Calculated properties

hybrid DFT (HSE06) predicts that a Re-for-Hf substitution in monoclinic hafnium dioxide (remark: spin-orbit coupling matters here, and is left out; less sure for a partly filled d or f shell; the host's gap may be too narrow) has a transition level above valence band (+3/+2) of 1.18 eV, a transition level below conduction band (+3/+2) of 4.51 eV, a transition level above valence band (+2/+1) of 1.87 eV, a transition level below conduction band (+2/+1) of 3.82 eV, a transition level above valence band (+1/0) of 2.96 eV and a transition level below conduction band (+1/0) of 2.72 eV. DD-RSH-CAM gives the Co interstitial in 3C-carborundum (remark: a lower state may be missing; less sure for a partly filled d or f shell; this method missed its lab check) a transition level above valence band (+1/0) of 2.34 eV and a transition level below conduction band (+1/0) of 0.10 eV. hybrid DFT (HSE06) gives a W-for-In substitution in rhombohedral IGZO (#160) (remark: spin-orbit coupling matters here, and is left out; less sure for a partly filled d or f shell; the host's gap may be too narrow) a transition level above valence band (+3/+2) of 1.91 eV, a transition level below conduction band (+3/+2) of 1.12 eV, a transition level above valence band (+2/+1) of 2.67 eV and a transition level below conduction band (+2/+1) of 0.37 eV. rev-vdW-DF2 predicts that an Ti atom at an interstitial site inside a suspended 2H-WSe2 monolayer (remark: the same atoms are lower as another defect; such values missed their lab check) has a transition level above valence band (-1/-2) of 2.20 eV, a transition level below conduction band (-1/-2) of -0.60 eV and a transition level relative to the vacuum level (-1/-2) of -3.12 eV.